At the HSE06 on r²SCAN geometries level, an O atom (bonded to 1 In and 3 Ga; 3.87 Å from the defect) at an O vacancy (charge +2; the missing O was bonded to 3 Ga; nearest metals Ga at 2.0 Å, Ga at 2.1 Å, Ga at 2.2 Å, Ga at 2.9 Å and Ga at 3.5 Å) in amorphous InGaZnO_x (In/Ga/Zn molar ratio 1/4/1) (remark: such values missed their lab check; a learned potential made the glass; includes a lasting rearrangement of the glass; the sign means little, as η is near 1) shows a ¹⁷O QCC (C_Q) of -2.17 MHz.

According to DFT (r2SCAN), interstitial vanadium (V, which isn't a vacancy) in zinc-blende SiGe [F-43m] (an ordered alloy, net spin 2 μB at charge +1 and 1 μB at charge 0, in a metastable form at charge +1) (remark: the spin is unsure) has a generalized coordinate change ΔQ, charge states +1/0 of 1.53 amu^½ Å and a largest atomic displacement between the +1 and 0 charge states of 0.08 Å.

At the r²SCAN+rVV10 with PBEsol's Born charges and ε∞ level, perovskite SrTiO3 ((111) film at -2% biaxial strain, space group P-1, pseudocubic axes a ≤ b ≤ c, single domain at 0 K and fixed strain) (remark: this method missed its lab check; functionals disagree over twofold along one direction; omits the quantum motion that keeps real SrTiO3 non-polar) shows a smallest principal static dielectric constant εs,min of 195, a principal static dielectric constant ε2 (ε1 ≤ ε2 ≤ ε3) of 225 and a static relative permittivity εr (maximum principal value) of 458.

At the PBE0-D3(BJ)//ωB97X-D3(BJ) level, the gas-phase reaction HfCp2Cl2 + Si(NH2)3 → HfCp2Cl + SiCl(NH2)3 (second reactant: a molecular model of a K centre, which is a threefold Si with an unpaired electron; surface modeled: silicon nitride) (remark: not checked against measurements; strong spin-orbit coupling is left out) shows a ΔHr(T = 298 K) of -44.4 kJ mol⁻¹.

At the r²SCAN-D4//ωB97X-D3(BJ) level, the gas-phase dissociative electron attachment e⁻ + ZnF(acac) → Zn(acac)⁻ + F (acac: acetylacetonato) (remark: not checked against measurements) shows a thermodynamic threshold energy at 0 K of 4.00 eV.

At the DFT (r2SCAN) level, an O atom (bonded to 3 Ga; 2.27 Å from the defect) at interstitial H (charge -1; as H on metal; nearest metals Ga at 1.6 Å, Ga at 2.3 Å, Ga at 2.6 Å, Ga at 2.7 Å and Ga at 3.1 Å) in amorphous-phase Ga2O3 (remark: not checked against measurements; a learned potential made the glass; usually not the lowest form at this charge; includes a lasting rearrangement of the glass; without the cell's charged background, about 0.2 eV higher per unit of positive charge; with the core hole its sign may differ) shows an initial-state contribution to the O 1s binding energy shift from the average over O atoms in the defect-free film of -0.03 eV and an O 1s binding energy shift in the initial-state approximation, relative to the same atom without the defect of -0.28 eV.

At the rev-vdW-DF2 level, CH3CC adsorbed on the Mo(111) surface (remark: this method missed its lab check) shows a reaction energy of formation from gaseous CH4 and gaseous H2 of 1.86 eV.

At the rev-vdW-DF2 level, Zn adatom on Ru(0001) (remark: this method missed its lab check on binding energies) shows a ΔG_ads (harmonic approximation, 200 °C, 10 Pa) of -0.68 eV, a ΔG_ads (harmonic approximation, 300 °C, 10 Pa) of -0.48 eV and a ΔG_ads (harmonic approximation, 400 °C, 10 Pa) of -0.29 eV.

According to harmonic transition-state theory on rev-vdW-DF2, the surface reaction CH3C_ads → CH3_ads + C_ads over Rh(111) (remark: this method missed its lab check on barriers) has a log10 of the forward rate coefficient in s⁻¹ at 200 °C of -4.1, a log10 of the forward rate coefficient in s⁻¹ at 300 °C of -1.0, a log10 of the forward rate coefficient in s⁻¹ at 400 °C of 1.1 and a 300 °C reverse rate constant per site at unit coverages, log10(k/s⁻¹) of 6.0.

According to HISS, S on O's site in bixbyite In2O3 [Ia-3] (net spin 0 μB at charge +2 and 1 μB at charge +1) (remark: a lower electronic state was found; one charge is never the lowest (negative U); the host also self-traps holes; from an extrapolated curve; such barriers missed their lab check, and real ones can be far lower) has a hole capture barrier from Marcus theory (initial charge state +1) of 0.00 eV.

At the r²SCAN ΔSCF level, the N-N pair (N_i–N_i) in baddeleyite-type HfO2 (charge -2, on the O site with 3 Hf at 2.04 to 2.14 Å, atom: N with 1 N at 1.24 Å and 4 Hf at 2.30 to 2.43 Å, part of the defect) (remark: such values missed their lab check) shows a ΔEB(N 1s) relative to N_O (q = -1) of 2.67 eV, an initial-state term of ΔEB(N 1s) (reference: N on the O site, defect charge -1) of 2.65 eV and a final-state relaxation contribution to the N 1s BE shift (reference: N on the O sublattice at charge -1) of 0.02 eV.

At the r²SCAN+rVV10 level, a free-standing SnO2(101) thin film (rutile, P42/mnm, 6 cation layers) (under +2% biaxial strain, clean surfaces) (remark: not checked against measurements; the k-mesh can miss a band edge) shows an ionization energy averaged over both surfaces of 7.42 eV, an average electron affinity (EA) of the top and bottom surfaces of 6.33 eV and a theoretical band gap (counting any surface states) of 1.1 eV.